the 180° domain wall on (010) in polar orthorhombic (Pca21) HfO2, with the tetragonal pattern reversed and the polar layers in register, which is locally Pbca, strained across the polar axis by -1.5% along a and 0% along b | r²SCAN (remark: not checked against measurements) | DW energy: -41.8 mJ/m² | barrier for the whole wall to move one step, with oxygen staying in its cation tetrahedron: 509.7 mJ/m² | polarization discontinuity across the wall, O retained in its cation tetrahedron: 109.4 μC cm⁻²